First-principles data

We ran r2SCAN on Cl on the Ni site at the (110) twin boundary in MnP-type NiSi (GB solute coverage = 1.47 atoms nm⁻²) and found that its shortest Cl-Si distance is 2.14 Å, its shortest Cl-Ni distance is 2.28 Å, its Bader charge of the Cl solute is -0.86 e and its expansion normal to the boundary, relative to the clean one is 0.23 Å.
We ran optB88-vdW//rev-vdW-DF2 on the decomposition of surface-bound CHCO to surface-bound CHC and oxygen adatom on Mo(321) (remark: not checked against measurements) and found that its reaction energy (each species adsorbed separately) is -1.66 eV.
We ran LC-ωPBE-D3(BJ)/SMD//B3LYP-D4 on the aqueous wet-etch step in which HF breaks the Ge-H bond of GeH(GeH3)2-H (a cluster model for germanium) (1 further explicit water, etchant at 1 mol/L, direct path with no adduct) (remark: this method missed its lab check; the change with temperature is unreliable; ωB97M-V's barriers for Ge and SiGe are far above those from measured etch rates) and found that its log10 of the Eyring rate per bond in s⁻¹ (80 °C, 1 mol/L of etchant) is -12.9.
When the point defect Cr_i in AlSb (aluminum antimonide) (growth conditions chosen to minimise the dopant's formation energy, Cr chemical potential -0.13 eV referenced to the element) is calculated with r2SCAN+rVV10 with HSE06 band edges (remark: a lower state may be missing; not checked against measurements), the formation energy with Fermi level at valence band top (charge +2) is 0.86 eV, the formation energy with Fermi level at valence band top (charge +1) is 0.89 eV, the formation energy with Fermi level at valence band top (charge 0) is 2.51 eV and the formation energy with Fermi level in mid gap is 1.77 eV.